At the r2SCAN+U+rVV10 level, NaVMoCl6 (P312, no. 149) shows a calculated density of 2.86 g/cm3.
According to r2SCAN+U, VIBr2 (P-1, no. 2) has a calculated density of 4.28 g/cm3.
At the PBE level, CsFeGeO4 (Cm, no. 8) shows a calculated density of 3.84 g/cm3 and a cohesive energy of 4.68 eV atom⁻¹.
At the r2SCAN+rVV10 level, Li2MgRuSi (R3m, no. 160) shows a calculated density of 3.94 g/cm3, a signed distance to the hull of all other phases (positive above) of 59 meV/atom, a cohesive energy of 3.57 eV atom⁻¹ and an electronic density of states at the Fermi level N(EF) of 0.32 per eV per atom.